First-principles data

Compound; Symmetry; Functional; net spin moment μ_S from a spin-orbit calculation [μB per formula unit]
Fr3Ir2O6; #148; r2SCAN; 0.86
Hf5TiFe4; #123; r2SCAN; 0.36
Ag2HgHF6; #7; r2SCAN; 0.98
PdPt2F9; #5; r2SCAN; 0.99